Simulation summary

At the r2SCAN+rVV10 shifted to the HSE06 gap level, C6H4N6 [P21/c] shows an index of refraction at 34° to the a-axis for a wavelength of 589 nm of 1.79, a RI at 589 nm (along b) of 2.04 and a principal refractive index at 589 nm (axis inclined 26° to c) of 2.21. At the r2SCAN+rVV10 shifted to the HSE06 gap level, monoclinic C3H5N13O2 [C2/c] shows a principal refractive index at 589 nm (axis inclined 7° to c) of 1.69, a RI at 589 nm (along b) of 1.83 and a RI at 589 nm (almost normal to the bc plane) of 1.96. At the r2SCAN shifted to the HSE06 gap level, CsSeF6 [R-3m] shows an index of refraction at 589 nm for light polarized perpendicular to the c-axis of 1.43 and a refractive index at 589 nm for light polarized along c of 1.40. According to r2SCAN+rVV10 shifted to the HSE06 gap, tetragonal BaYS2F [P4/mmm] has an index of refraction at 589 nm for light polarized perpendicular to the c-axis of 2.29 and a refractive index at 589 nm for light polarized along c of 2.05. At the r2SCAN shifted to the HSE06 gap level, Ag2Cr3TaS8 [Pmna] shows a refractive index na at 589 nm of 3.41, a RI at 589 nm (along b) of 3.41 and a refractive index at 589 nm for light polarized along c of 3.49. According to r2SCAN+rVV10 shifted to the HSE06 gap, CsBS2 [R-3c] has an index of refraction at 589 nm for light polarized perpendicular to the c-axis of 2.07 and a refractive index at 589 nm for light polarized along c of 1.72. At the r2SCAN+rVV10 shifted to the HSE06 gap level, monoclinic Al2Te5 [C2/m] shows an index of refraction at 56° to the a-axis for a wavelength of 589 nm of 2.91, a principal refractive index at 589 nm (axis inclined 20° to c) of 4.61 and a RI at 589 nm (along b) of 6.63. According to r2SCAN shifted to the HSE06 gap, rhombohedral RbLaO2 [R-3m] has an index of refraction at 589 nm for light polarized perpendicular to the c-axis of 1.91 and a refractive index at 589 nm for light polarized along c of 1.82. According to r2SCAN+U shifted to the HSE06 gap, MgIn2CrF6 [I4/mmm] has an index of refraction at 589 nm for light polarized perpendicular to the c-axis of 1.88 and a refractive index at 589 nm for light polarized along c of 1.92. At the r2SCAN+rVV10 shifted to the HSE06 gap level, monoclinic RbCd3Cl7 [C2/m] shows an index of refraction at 42° to the a-axis for a wavelength of 589 nm of 1.84, a principal refractive index at 589 nm (axis inclined 31° to c) of 1.90 and a RI at 589 nm (along b) of 1.92. According to r2SCAN shifted to the HSE06 gap, tetragonal NaAgAlF6 [P42nm] has an index of refraction at 589 nm for light polarized perpendicular to the c-axis of 1.66 and a refractive index at 589 nm for light polarized along c of 1.54. At the r2SCAN+rVV10 shifted to the HSE06 gap level, orthorhombic PtBr2Cl2 [Cmmm] shows a refractive index na at 589 nm of 3.04, a RI at 589 nm (along b) of 4.02 and a refractive index at 589 nm for light polarized along c of 4.11. When PtBr2Cl2 (phase not stated) is measured, the refractive index is 2.07 (at 589 nm).